[ωB97X-D3(BJ)] encounter complex for gas-phase conversion of NbCl₅ and AlH(CH₃)₂ into NbHCl₄ and Al(CH₃)₂Cl by ligand exchange, calculated as a singlet: Nb-Cl distance (bond that the reaction breaks) = 2.57 Å, Nb-Cl Mayer bond order (bond that the reaction breaks) = 0.58, Al-H distance (bond that the reaction breaks) = 1.58 Å, Al-H Mayer bond order (bond that the reaction breaks) = 0.97, Nb-H distance (bond that the reaction forms) = 4.04 Å, Nb-H Mayer bond order (bond that the reaction forms) = 0.00
[ωB97X-D3(BJ)] post-reaction complex for the gas-phase ligand metathesis NbCl₅ + Al(C₂H₅)₃ → Nb(C₂H₅)Cl₄ + Al(C₂H₅)₂Cl, calculated as a singlet: Nb-Cl distance (bond that the reaction breaks) = 2.60 Å, Nb-Cl Mayer bond order (bond that the reaction breaks) = 0.58, Al-C distance (bond that the reaction breaks) = 3.59 Å, Al-C Mayer bond order (bond that the reaction breaks) = 0.00, Nb-C distance (bond that the reaction forms) = 2.14 Å, Nb-C Mayer bond order (bond that the reaction forms) = 1.12